| Crystal | Case | Method | Remark | Surface energy γ [J/m2] |
|---|---|---|---|---|
| α-NaN3 | (100)-oriented surface, film 17.7 angstroms in thickness | r2SCAN+D3(BJ) | doubtful: it includes the strain energy of another functional's geometry | 0.27 |